First-principles data

NaB$_3$As in P-3m1, No. 164
functional: a learned potential, on slabs that it relaxed and DFT didn't
mean surface energy of the equilibrium shape, from slabs that a learned potential relaxed and DFT didn't: 0.69 J/m²
share of the equilibrium shape on its main form of face, from slabs that a learned potential relaxed and DFT didn't: 70 %
flatness of the equilibrium shape, from slabs that a learned potential relaxed and DFT didn't: 4.35
elongation of the equilibrium shape, from slabs that a learned potential relaxed and DFT didn't: 1
sphericity of the equilibrium shape, from slabs that a learned potential relaxed and DFT didn't: 0.65

Zr3TeO8 in P21/c, (100) surface
functional: r2SCAN meta-GGA
surface energy: 0.09 J/m2